Simulation summary

Crystal, System, Functional, Remark, Iodine-silicon distance in the activated complex (bond being broken) [Å], "Imaginary frequency of the transition state (magnitude, rigid slab) [1/cm]", net atomic Bader charges summed over the adsorbate in the transition state [e], Zero-point energy correction to the forward activation energy [eV]
SiH2I2* dissociation into SiH2I* and I* on Si-terminated NiSi2(111) with 8.7 preadsorbed Cl atoms per nm², A = 1.15 nm², rev-vdW-DF2, "the barrier may be too high, as the path starts above the reactants' lowest state; the surface itself rearranges; the layer rearranges into a higher form than its reference, and a lower one may exist", 2.77, 34, -0.04, -0.02